First-principles data

BeO (P63/m) by DFT-PBEsol (remark: without LO-TO splitting) => maximum zone-center phonon frequency (no LO-TO splitting) 1046 cm⁻¹; vs experiment: BeO (bromellite, P63mc): highest zone-centre phonon 1097 cm⁻¹ (Raman)
orthorhombic MoZnB4 (Immm, No. 71) by PET-OMat-S (machine-learned potential) (remark: without LO-TO splitting) => maximum zone-center phonon frequency (no LO-TO splitting) 933 cm⁻¹
monoclinic Zn2GeSiN4 (Pm, No. 6) by DFT-PBEsol (remark: without LO-TO splitting) => maximum zone-center phonon frequency (no LO-TO splitting) 967 cm⁻¹
HfZrS3Se (Pm), +2% uniaxial strain along [001] by rVV10 (remark: without LO-TO splitting) => maximum zone-center phonon frequency (no LO-TO splitting) 302 cm⁻¹
trigonal Ga2AlPAs2 (P3m1, No. 156), +1.5% (0001) biaxial strain by DFT-PBEsol (remark: without LO-TO splitting) => maximum zone-center phonon frequency (no LO-TO splitting) 395 cm⁻¹
monoclinic CsInI2 (C2/c, No. 15) by DFT-PBEsol (remark: without LO-TO splitting) => maximum zone-center phonon frequency (no LO-TO splitting) 81 cm⁻¹
tetragonal Pd2CuAl (I4/mmm, No. 139) by GAM (remark: without LO-TO splitting) => maximum zone-center phonon frequency (no LO-TO splitting) 288 cm⁻¹
rhombohedral NiAuIn2 (R3m, No. 160) by PET-OMat-S (machine-learned potential) (remark: without LO-TO splitting) => maximum zone-center phonon frequency (no LO-TO splitting) 211 cm⁻¹